Computed values

CuAu-I GaAlAs₂, Ce_Al center, atomically ordered alloy | G0W0@r2SCAN + r2SCAN relaxation energies (remark: less sure for a partly filled d or f shell; a doubtful quasiparticle; not converged with the cell's size; not checked against measurements) | ε(+/0) − Ev: 0.46 eV
amorphous In-Ga-Zn oxide (In:Ga:Zn = 1:2:1), O atom (bonded to 1 In, 1 Ga and 1 Zn; 2.72 Å from the defect) at interstitial H (charge -1; as H on metal; nearest metals Ga at 1.6 Å, Zn at 2.2 Å, Zn at 2.6 Å, Ga at 3.1 Å and Ga at 3.2 Å) | r2SCAN meta-GGA (remark: not checked against measurements; a learned potential made the glass; usually not the lowest form at this charge; includes a lasting rearrangement of the glass; without the cell's charged background, about 0.2 eV higher per unit of positive charge; with the core hole its sign may differ) | initial-state O 1s core-level binding energy shift relative to the O average in the defect-free film: -0.45 eV | O 1s binding energy shift in the initial-state approximation, relative to the same atom without the defect: -0.11 eV
2H-aluminum nitride, Y_Al-Li_Al pair, spin-1/2 center with charge -1, near-Cs symmetry | DD-PBE0 on HSE06 geometries | sum of Al atomic spin populations: 0.01 electrons | sum of Li atomic spin populations: 0.01 electrons | sum of N atomic spin populations: 0.96 electrons | sum of Y atomic spin populations: 0.02 electrons
gas-phase reaction LaCp2(OH) → LaCp2 + OH | a collision-limit estimate on r2SCAN-D4//PBE0-D3(BJ) (remark: not checked against measurements) | upper bound on log10(k∞/s⁻¹) at 200 °C: -38.0 | upper bound on log10(k∞/s⁻¹) at 300 °C: -28.3 | upper bound on log10(k∞/s⁻¹) at 400 °C: -21.5
cubic rhodium (Rh) in Fm-3m, no. 225, vacancy-mediated Bi diffusion, occupying the Rh lattice site, associated with a missing Rh atom | optB86b-vdW on r2SCAN geometries (remark: not checked against measurements) | barrier to long-range 3D migration: 1.99 eV | E_saddle,max (solute hops) − E_min (solute–vacancy pair): 0.71 eV | solute–vacancy binding energy (positive = attractive): 0.68 eV
Mo(OH)₄(H₂O)₂ + H₄SiO₄ = Mo(H₃SiO₄)(OH)₃(H₂O) + 2 H₂O (aqueous), ligand, in any protonation state: silicate | PBE0-D3(BJ)/SMD//B3LYP-D4 with no outer waters (remark: not checked against measurements, and ωB97M-V/SMD's mean absolute error on binding constants is 9.3 log units) | base-10 logarithm of the equilibrium constant at 25 °C: 5.0
vacancy-compensated Sc-doped Pca2₁ HfO₂, Sc on 12.5% of cation sites and vacancies on 3.12% of O sites, (001) film, +2% biaxial strain, one Hf₂₈Sc₄O₆₂ SQS, lowest-barrier unconstrained switching path found, 32 f.u. | HSE06 on r2SCAN+rVV10 geometries (remark: not checked against measurements; the path passes a structure below both polar states) | energy barrier to polarisation reversal, ΔEb: 25.1 meV per formula unit
cubic aluminum arsenide (AlAs) in F-43m, no. 216, As primary knock-on atom (PKA), primary knock-on atom with 4 bonds to Al, initial kinetic energy 46.9 eV, directed along [-0.08 -1 -0.75], 33° from head-on with a bonded neighbor, aimed 0.6 Å wide of the As atom 4.0 Å ahead, one 144-atom simulation at 0 K | r2SCAN molecular dynamics | kinetic energy of the primary knock-on atom at 6.19 fs: 43.87 eV | kinetic energy of the primary knock-on atom at 8.32 fs: 41.24 eV | kinetic energy of the primary knock-on atom at 12.82 fs: 35.05 eV | kinetic energy of the primary knock-on atom at 17.67 fs: 31.71 eV | kinetic energy of the primary knock-on atom at 26.88 fs: 20.62 eV | kinetic energy of the primary knock-on atom at 40.86 fs: 7.88 eV
Si–O bond cleavage in SiF₃-OHf(OH)₃ (hafnium silicate cluster model) by OH⁻ in aqueous solution, 3 additional explicit water molecules, 1 M etchant, associative mechanism | PBE0-D3(BJ)/SMD//B3LYP-D4 (remark: this method missed its lab check; includes the metal's uptake of water; the metal may hold too few waters; forms with a further bridge, which can be much lower, were left out) | Gibbs energy of the third reaction intermediate (adduct) minus the summed Gibbs energies of the individual reactants at 25 °C: -69.8 kJ mol⁻¹ | TS4 Gibbs energy ΔG referenced to the separate reactants at 25 °C (Si–O bond rupture): -37.5 kJ mol⁻¹ | ΔGPC relative to isolated reactants (T = 25 °C): -70.0 kJ mol⁻¹
*Ni(CO)₂ decomposition to *Ni(CO) + *CO over the Si-terminated (111) facet of NiSi₂ already covered by 15.6 Ni adatoms per nm², surface cell area 1.15 nm² | rev-vdW-DF2 | Ni-C bond length in the transition state (breaking bond): 3.65 Å | magnitude of the TS imaginary frequency with the slab atoms held fixed: 32 1/cm | net Bader charge on the adsorbate in the activated complex: -0.41 e | ZPVE correction to the forward barrier height: 0.00 eV
aqueous-phase [Ce(C₆H₅O₇)(H₂O)₅]+, dodecahedral, singlet, ligand bound by 1 alcohol O and 2 carboxyl O, protonated at carboxyl O; ligand, in any protonation state: citrate | ωB97M-V/SMD//B3LYP-D4 with no outer waters | Wiberg bond order from Ce to the ligand's alcohol O: 1.20 | lowest cerium–carboxyl oxygen Wiberg bond order: 0.51 | largest Wiberg bond index between Ce and a carboxyl O of the ligand: 0.69 | lowest Ce–OH2 Wiberg bond index: 0.34 | maximum Ce–OH₂ Wiberg bond index: 0.37
missing O atom near the interface of a HfO₂ film on Si(001), 6.5 Å into the amorphous HfO2 from interface 1, the upper (001) face of Si against HfO2, total charge 0, reaction: the O vacancy + H2 → 2 H on its cations | r2SCAN meta-GGA (remark: one path at one site in one model; the start was held apart, and is no minimum; the H2 is bound to the site; a doubtful saddle; no saddle lies above both ends; only H's modes are counted; not checked against measurements) | zero-point energy of the transition state minus that of the reactant state, with hydrogen: 0.000 eV | change in forward barrier height due to zero-point energy, deuterated: 0.000 eV | ZPVE correction to the reverse reaction barrier with H: -0.049 eV | ZPVE correction to the reverse reaction barrier with D: -0.035 eV | reaction ZPE change, products minus reactants, with ¹H: 0.049 eV | zero-point energy correction to the reaction energy, with deuterium: 0.035 eV
HfO₂/SiO₂/strained-Si₀.₇₅Ge₀.₂₅(001) stack (Si in-plane lattice parameter), O atom (bonded to 2 Si at 1.66 Å with an angle of 165°; 3.2 Å from the defect's centre; 2.8 Å into the amorphous SiO2 from the SiO2/HfO2 interface nearest the channel's lower face) at a Si dangling bond (backed by two Ge and one Si) with added F (charge 0; at the Si0.75Ge0.25/SiO2 interface at the channel's lower face) in a stack | PBEsol ΔSCF on HSE06 geometries (remark: atoms' shifts narrowly missed their lab check; one small model of the interface; the alloy is an ordered stand-in) | shift in the oxygen 1s binding energy from its average in the interior of the amorphous SiO₂ on the channel's upper face in the structure without the defect: 0.42 eV | ΔEIS(O 1s) relative to the mean line in defect-free amorphous SiO₂ on the channel's upper face: 0.58 eV | final-state contribution to the O 1s core-level shift, referenced to the mean line in the defect-free amorphous SiO₂ on the channel's upper face: -0.16 eV
zinc-blende gallium phosphide in F-43m, no. 216, v_P-Si_Ga pair, spin-1/2 center with charge +1, near-Cs symmetry | HSE06 hybrid DFT (remark: this charge is never the stable one) | sum of Ga atomic spin populations: 0.31 electrons | sum of P atomic spin populations: 0.31 electrons | sum of Si atomic spin populations: 0.38 electrons
amorphous In-Zn-O with In:Zn = 5:1, O atom (bonded to 3 In; 3.62 Å from the defect) at an O vacancy (charge 0; the missing O was bonded to 4 In; nearest metals In at 1.9 Å, In at 2.3 Å, In at 2.5 Å, In at 2.7 Å and Zn at 3.1 Å) | r2SCAN meta-GGA (remark: such values missed their lab check; a learned potential made the glass; it may ionize in a larger cell) | ¹⁷O C_Q: 4.92 MHz | EFG tensor asymmetry: 0.72
Ru(0001), with a quarter layer of O in hcp hollows (2×2), band of the skeletal bend at CH bonded to two C and Pt (mixed with the symmetric Pt-C stretch of CH3 bonded to Pt; the higher in wavenumber of 2 such; one mode per cell) at the reacting site after the step Pt(MeCp)Me3 → Pt(MeCp)Me2* + Me*, 1.0 nm² cell | rev-vdW-DF2 (remark: not checked against measurements; the product may have lower forms) | IR intensity per cell with the field normal to the surface: 0.8 km/mol
reaction MoCp2Cl2* → Mo(cyclo[CCHCHCHCH])CpCl2* + H* on Mo(110) precovered with 9.1 NH per nm², surface cell area 1.75 nm² | harmonic transition-state theory on optB88-vdW//rev-vdW-DF2 (remark: the same calculation in rev-vdW-DF2 missed its lab check on clean surfaces' barriers; the layer rearranges into a higher form than its reference, and a lower one may exist; an adsorbed state may be short-lived; the layer has a lower arrangement that the search missed; the barrier may be too low, as DFT didn't follow the whole path; may be too fast, as any rise to the separated fragments isn't counted) | log₁₀ of the forward rate constant kf (s⁻¹) at 200 °C: 6.2 | log₁₀ of the forward rate constant kf (s⁻¹) at 300 °C: 7.2 | log₁₀ of the forward rate constant kf (s⁻¹) at 400 °C: 7.8
elementary step SiH₃CH₃* → CH₃* + SiH₃* on the Si-terminated C54-TiSi₂(111) slab bearing 10.3 Cl per nm², surface cell area 1.36 nm² | harmonic transition-state theory on r2SCAN+rVV10//rev-vdW-DF2 (remark: the same calculation in rev-vdW-DF2 missed its lab check on clean surfaces' barriers; the surface itself rearranges; the layer rearranges into a lower form than its reference; the layer has a lower arrangement that the search missed; the barrier may be too high, as the path starts above the reactants' lowest state; counts from the reactant's rearranged layer; the top may be too high, as its layer is in a higher form than the reactant's; may include a further rebuilding of the surface) | log₁₀ of the forward rate constant kf (s⁻¹) at 200 °C: -21.0 | log₁₀ of the forward rate constant kf (s⁻¹) at 300 °C: -15.5 | log₁₀ of the forward rate constant kf (s⁻¹) at 400 °C: -11.7
ZnSe (F-43m) with P on 1.56% of the Se sites (3.4×10²⁰ cm⁻³), periodic array of neutral dopants, at the undoped r2SCAN lattice, no spin-orbit coupling | r2SCAN meta-GGA (remark: not checked against measurements) | band velocity at EF normalised to the undoped value after correction for band folding by the dopant array: 0.87 | Bloch spectral weight of the unfolded band at the Fermi level EF: 74 % | P character of the band at the Fermi surface: 9.6 % | band weight on replaced host atom (undoped, at FS): 1.2 %
fourth transition state in the aqueous cleavage of the Si-N bond of Si(OH)3-NHSiH3 (a cluster model of silicon nitride) by F⁻, 4 further explicit waters, etchant at 1 mol/L, associative path; at this point: Si-N breaks | B3LYP-D4/C-PCM | distance between the central Si and the leaving N: 2.370 Å | magnitude of the unstable-mode frequency: 180 1/cm
additional Rh atom in BPSG containing three B and two P atoms for every 14 Si atoms, q = 0, cell-to-cell mean | PBEsol on r2SCAN geometries (remark: not checked against measurements; the glass is a bond-switching model) | effective migration barrier over 10 Å, measured from the lowest site: 1.48 eV
amorphous InGaZnO_x (In/Ga/Zn molar ratio 2/1/2), O atom (bonded to 2 In and 2 Zn at 1.87 to 2.17 Å), pristine, quenched model 5 | r2SCAN with semicore states (remark: such values missed their lab check; a learned potential made the glass) | ¹⁷O C_Q: -2.24 MHz
the reaction SiHCl3* → SiCl3* + H* on Si-terminated Mo3Si(110) precovered with 3.0 CO per nm², 1.35 nm² cell | harmonic transition-state theory on optB88-vdW//rev-vdW-DF2 (remark: the same calculation in rev-vdW-DF2 missed its lab check on clean surfaces' barriers; may be too fast, as any rise to the separated fragments isn't counted) | log₁₀ of the forward rate constant kf (s⁻¹) at 200 °C: 10.8 | log₁₀ of the forward rate constant kf (s⁻¹) at 300 °C: 11.1 | log₁₀ of the forward rate constant kf (s⁻¹) at 400 °C: 11.2
single adatom of Cu on the Pt(111) substrate capped with one pseudomorphic Ru layer | transition-state theory on RPBE with PBEsol's prefactor (remark: not checked against measurements; the added element's arrangement is assumed; only a scale, as the barrier is under 3 kT) | adatom hop rate per path along the easy diffusion direction at 400 °C: 1.8e+11 s⁻¹